Compound, Space group, Method, λ at the reflectance dip [nm], dip reflectance [%]
CePa8, No. 139, DFT (r2SCAN), 400, 63
LaYInGa, No. 216, DFT (r2SCAN), 480, 60
Pu2SbTe, No. 123, r2SCAN+rVV10, 430, 29
MgRhPtAl, No. 216, DFT (r2SCAN), 430, 37
ZrPd6Cu5, No. 65, DFT (r2SCAN), 560, 57
ScPd2AgAl2, No. 164, DFT (r2SCAN), 440, 40
Ba2AuTe2F2, No. 115, r2SCAN+rVV10, 600, 15
NiAgIn4, No. 123, DFT (r2SCAN), 670, 57
Ba2SrYO4, No. 10, DFT (r2SCAN), 480, 4
mitrofanovite Pt3Te4, No. 166, r2SCAN+rVV10, 700, 63
PaRu3H, No. 221, DFT (r2SCAN), 390, 40
Ca3Ir4Ge4, No. 217, DFT (r2SCAN), 430, 31